gamma-TiCu [P4/nmm], (110) surface, 6.6 Å film by PET-MAD-S 1.6 (machine-learned potential) -> E_surf 2.17 J/m2
AlScO₃ [No. 161], (112̄0) face, 10.1 Å film by DFT (PBEsol) -> E_surf 1.61 J/m2
β-Si₃N₄, (0001) face, 4.4 Å film by PBEsol+D3(BJ) (remark: doubtful: it includes the strain energy of another functional's geometry) -> E_surf 3.49 J/m2; vs experimental value: Si3N4 (phase not stated): mean surface energy 1.8 J/m² (powder, clean, not oxidised)
NbHf₂N₃ [No. 71], (001) face, 4.7 Å film by DFT (PBEsol) -> E_surf 2.98 J/m2
AlP [No. 166], (0001) face, 6.6 Å film by PET-OMAD-S (machine-learned potential) -> E_surf 0.86 J/m2
arsenopyrite-type FeSbS, (010) face, 5.8 Å film by DFT-LDA (remark: doubtful: it includes the strain energy of another functional's geometry) -> E_surf 1.51 J/m2
MoW₂Si₆ [No. 71], (001) face, 9.7 Å film by PET-OMAD-S (machine-learned potential) -> E_surf 2.84 J/m2
PdTe2 [P-3m1], (10-10) surface, 10.6 Å film by DFT (PBE) -> E_surf 0.34 J/m2